First-principles data

interstitial O in amorphous In-Zn oxide (In:Zn = 2:1), at a site where it rests at charge 0 as a peroxide ion, with O bonded to In at 2.21 Å, In at 2.27 Å, In at 2.27 Å, and O bonded to In at 2.09 Å, In at 2.36 Å, In at 2.64 Å / hybrid DFT (HSE06) (remark: a learned potential made the glass; not checked against measurements, and a related check on crystals missed; a single hole may be bound too weakly; one site in one model) / correlation energy U including structural relaxation: -0.77 eV
Si monovacancy near the interface between HfO2 and Si(001), in Si, 1.7 Å from interface 1 (upper Si(001) face in contact with HfO2), site coordinated by 4 Si / TASK (remark: one site in one model; the carrier is trapped on other atoms nearby; not converged with the cell's size; the same calculation in HSE06 missed its lab check) / effective U for charge state -1: 0.30 eV
O interstitial in amorphous In2O3, peroxide configuration when the defect charge is 0, one O coordinated to In at 2.13 and 2.32 Å, the other to In at 2.18, 2.20 and 2.47 Å / DD-PBE0 (remark: a learned potential made the glass; not checked against measurements, and a related check on crystals missed; a single hole may be bound too weakly; one site in one model) / correlation energy U including structural relaxation: 0.25 eV
N vacancy in the interfacial region of pseudomorphic Al0.25Ga0.75N on GaN(0001), depth 6.2 Å in GaN, interface 2 = N-polar (000-1) GaN meeting Al0.25Ga0.75N, 4 Ga nearest neighbours / hybrid DFT (HSE06) (remark: one site in one model; this method missed its lab check) / effective U for charge state +2: -0.10 eV / effective U for charge state +1: 2.70 eV / effective U for charge state 0: 0.06 eV
H interstitial close to the Ge(001)/GeO2 interface, 2.4 Å deep in the amorphous GeO2 measured from interface #1, number of O bonds 1 for charge +1 e and 1 for charge -1 e / HISS (remark: one site in one model; the H stays a proton, with its electrons on the stack's own atoms; its depth differs with its charge; the same calculation in HSE06 missed its lab check) / effective U for charge state 0: 0.25 eV
N occupying the oxygen site in amorphous 3:2:1 In-Ga-Zn oxide, threefold O site in the pristine host, with Zn at 2.01 Å and In at 2.04 and 2.10 Å / DFT (r2SCAN) (remark: a learned potential made the glass; not checked against measurements, and a related check on crystals missed; a single hole may be bound too weakly; one site in one model) / correlation energy U including structural relaxation: -0.09 eV
molecular O2 trapped interstitially in an amorphous In/Ga/Zn oxide, In:Ga:Zn = 3:1:1, mean over sites next to voids / DFT (r2SCAN) (remark: a learned potential made the glass; not checked against measurements, and a related check on crystals missed) / correlation energy U including structural relaxation: 0.18 eV
O-O dimer formed by self-trapped holes (peroxide, defect charge +2) in an amorphous oxide with cation ratio In:Ga:Zn = 2:1:1, localized within a few Å of an O site at the valence band maximum, originally coordinated by Zn, Ga and In at 1.90, 1.97 and 2.05 Å, respectively / HISS (remark: a learned potential made the glass; not checked against measurements, and a related check on crystals missed; a single hole may be bound too weakly; one site in one model) / correlation energy U including structural relaxation: -0.76 eV
O-O dimer formed by self-trapped holes (peroxide, defect charge +2) in an amorphous oxide with cation ratio In:Ga:Zn = 10:1:1, residing within a few Å of an O atom with states at the top of the valence band, original first shell: 1 Zn at 1.91 Å, 2 In at 2.09 and 2.11 Å / DD-PBE0 (remark: a learned potential made the glass; not checked against measurements, and a related check on crystals missed; a single hole may be bound too weakly; one site in one model; a lower form of another sort isn't counted) / correlation energy U including structural relaxation: -0.80 eV
O_i in a-In-Ga-O (In:Ga = 3:1), at the position where it settles into a peroxide moiety at charge 0, one O threefold coordinated by In at 2.13, 2.32 and 2.38 Å, the other twofold at 2.14 and 2.15 Å / HISS (remark: a learned potential made the glass; not checked against measurements, and a related check on crystals missed; a single hole may be bound too weakly; one site in one model; includes a lasting rearrangement of the glass) / correlation energy U including structural relaxation: -0.50 eV
one N atom replacing one O atom in a-InGaZnO4, mean across sites / hybrid DFT (HSE06) (remark: a learned potential made the glass; not checked against measurements, and a related check on crystals missed; a single hole may be bound too weakly) / correlation energy U including structural relaxation: 0.16 eV
molecular O2 trapped interstitially in an amorphous In/Ga/Zn oxide, In:Ga:Zn = 5:1:6, at a site beside a void where it rests at charge 0 as a triplet O2 molecule, with O bonded to Zn at 2.41 Å, and O bonded to Zn at 2.44 Å, Zn at 2.47 Å / DFT (r2SCAN) (remark: a learned potential made the glass; not checked against measurements, and a related check on crystals missed; one site in one model; in a larger cell the conduction band may take its electrons) / correlation energy U including structural relaxation: 0.36 eV
H_i near the SiO2/Si0.75Ge0.25(001) interface, Si0.75Ge0.25 strained to Si, interface 2, 6.8 Å into the Si0.75Ge0.25, charge-dependent bonding: 1 Ge + 1 Si (q = +1), 1 Si (q = -1) / DFT (r2SCAN) (remark: one site in one model; its depth differs with its charge; the same calculation in HSE06 missed its lab check) / effective U for charge state 0: -0.40 eV
molecular O2 at an interstitial site in a-In-Zn-O (In:Zn atomic ratio 1:2), site: beside a void, form at q = 0: triplet O2, metal bonds: none on either O / hybrid DFT (HSE06) (remark: a learned potential made the glass; not checked against measurements, and a related check on crystals missed; one site in one model) / correlation energy U including structural relaxation: -0.18 eV
N occupying the oxygen site in amorphous 1:3:2 In-Ga-Zn oxide, O site, originally CN = 3 with r(O–Ga) = 1.85, 1.87, 1.89 Å / HISS (remark: a learned potential made the glass; not checked against measurements, and a related check on crystals missed; a single hole may be bound too weakly; one site in one model) / correlation energy U including structural relaxation: 0.13 eV
self-trapped-hole peroxide center with net charge +2 in amorphous In-Ga mixed oxide ([In]:[Ga] = 1:1), residing within a few Å of an O atom with states at the top of the valence band, original first shell: 1 Ga at 1.91 Å, 2 In at 2.04 and 2.13 Å / HSE06 (relaxed in HSE06) (remark: a learned potential made the glass; not checked against measurements, and a related check on crystals missed; one site in one model) / correlation energy U including structural relaxation: -0.24 eV